First-principles data

crystal  symmetry  system  method  result
Lu3O4F (100) surface  C2/c  -  r2SCAN  surface energy σ 0.79 J/m^2
LiAg3Si2O6  Pca21  temperature: 150  r²SCAN+rVV10  lattice contribution to the thermal conductivity at 150 K, maximized over direction (Boltzmann equation, r2SCAN functional) 1.75 W/m-K; isotope-pure κph at T = 150 K, averaged over directions (BTE, r2SCAN) 1.58 W/m-K; four-phonon (4ph) share of scattering among the phonons responsible for heat transport at 150 K from the Peierls–Boltzmann equation in r2SCAN 8.8 %; phonon MFP at 50% of cumulative κL at 150 K from the Boltzmann transport equation with r2SCAN 23.5 nm; phononic thermal conductivity κph parallel to the crystallographic a axis at 150 K from the BTE at the r2SCAN level 1.55 W/m-K; lattice thermal conductivity along the b axis at 150 K (BTE, r2SCAN) 1.75 W/m-K
PtIrTeSe3  Pnma  temperature: 300  r2SCAN  isotope-pure κph at room temperature, averaged over directions (BTE, r2SCAN) 17.96 W/m-K; four-phonon (4ph) share of scattering among the phonons responsible for heat transport at room temperature from the Peierls–Boltzmann equation in r2SCAN 5.4 %; phonon MFP at 50% of cumulative κL at room temperature from the Boltzmann transport equation with r2SCAN 107.2 nm
VTi2O6  P4_2/mnm  -  r²SCAN+rVV10 with the gap of HSE06, with independent particles  film extinction coefficient at 248 nm 1.03; Re(ñ) of the film at 248 nm 3.36
NiMg4O5  R-3m  -  r²SCAN+U  bulk modulus K 174 GPa
ZnCaNI (101) surface  Pbca  -  r²SCAN+rVV10  VBM depth below vacuum 4.21 eV
Au3PtH  P3m1  -  G₀W₀@r²SCAN  G0W0 electron lifetime at 2 eV 12.8 fs; inelastic mean free path (IMFP) of 2 eV electrons from G₀W₀ 15.2 nm; inelastic mean free path (IMFP) of 5 eV electrons from G₀W₀ 3.3 nm; τh at 2 eV (G₀W₀) 12.7 fs; hole λ_inel (2 eV, G₀W₀) 3.7 nm
BiTbO3  R3c  -  full matrix elements in PBEsol, on HSE06's bands  full-matrix-element electron mobility 23 cm² V⁻¹ s⁻¹
Ba6PdTe3  P-3m1  -  r²SCAN+rVV10  bulk modulus K 17 GPa
IrOs11Si12  P4/mmm  -  r2SCAN  modulus of rigidity 157 GPa; elastic modulus (E) 403 GPa
beta-cristobalite-type germania (101) surface  I-42d  -  r2SCAN  surface energy σ 0.65 J/m^2
Al6Zn2Co (103) surface  I4/mmm  no spin  r2SCAN  surface energy σ 1.26 J/m^2